{"compound": "4H-SiC", "space_group": "P63mc", "system": "F on C's site next to Ga on Si's site, 4H polytype, charge +1, spin 1/2, on the hexagonal site of Si and the quasi-cubic site of C, about C1 symmetry, nucleus: F with 2 Si at 1.87 to 1.88 Å, part of the defect, 2.57 Å from the atom with the most spin", "method": "HSE", "remark": "this charge is never the stable one; in a test radical the isotropic part was over 25% off the all-electron value", "smallest-magnitude ¹⁹F HFC tensor principal component [MHz]": 1605, "principal value of A(¹⁹F) with the second-largest magnitude [MHz]": 1609, "¹⁹F principal hyperfine coupling constant (largest in magnitude) [MHz]": 1787, "core-polarisation correction to a_iso(¹⁹F) [MHz]": -4.21}